Computed values

Calculations on Sn<sub>3</sub>GeO<sub>8</sub> (space group Immm) (with the lattice vectors of V<sub>3</sub>GeO<sub>8</sub>) with HSE06 yield a calculated direct band gap of 4.983 eV.